Computed values

Q: What does r²SCAN give for cubic BiBa₃O [Pm3̄m] (remark: −0.75 eV on another face)?
A: The hydrogen adsorption energy calculated with the r²SCAN functional is -1.04 eV.

Task: estimate the r²SCAN result for monoclinic Ti₅YN₄ [C2/m].
Answer: heat of formation -1.49 eV atom⁻¹

Task: estimate the B3LYP result for Au2S [Pn-3m].
Answer: heat of formation -0.28 eV atom⁻¹

Task: estimate the r²SCAN result for orthorhombic IrNiSi [Pnma].
Answer: volume per atom 12.1 Å3/atom

Task: estimate the r²SCAN+rVV10 result for TiSeI [P21/m].
Answer: heat of formation -1.17 eV atom⁻¹

Task: estimate the r²SCAN result for a dilute Cu solute in Ta4Nb2W3 [P-3m1].
Answer: dilute heat of solution of Cu 0.50 eV, ΔH_sol(Cu) at saturation 0.53 eV, volume change per Cu solute atom -3.2 Å^3 and enthalpy of solution at saturation relative to that from the pure element 0.03 eV

Task: estimate the r²SCAN result for orthorhombic InSc₂N [Cmcm].
Answer: volume per atom 16.9 Å3/atom

Q: What does r²SCAN+rVV10 give for AgCd8Zn7Sn16Sb32 [P-4]?
A: The net spin moment is 0.00 μ_B/atom.

Task: estimate the r²SCAN result for triclinic RuBi₆O₁₂ [P1̄].
Answer: maximum local magnetic moment 1.06 Bohr magnetons, μ0M 0.00 T, unsigned degree of spin polarisation at EF 0.00 % and energy change from FM to the most stable non-FM ordering -5 meV per magnetic atom

Q: What does r²SCAN+rVV10 give for ZrSn2F8 [P-1]?
A: The bulk modulus B0 is 22 GPa.

Q: What does r²SCAN+rVV10 give for hexagonal RbCdNO₃Cl₂ [P6₃/mmc]?
A: The electron effective mass m* is 1.98 mₑ.

Task: estimate the r²SCAN result for triclinic NiBi₁₆Y₁₅O₄₈ [P1].
Answer: volume per atom 16.0 Å3/atom